[LDA] Cu2InAlSe4 [No. 82] (remark: doubtful: it includes the strain energy of another functional's geometry): ΔEf = -0.49 eV/atom
[PBEsol] RbAlIn2Cl6 [R3]: mean atomic volume = 29.7 Å3/atom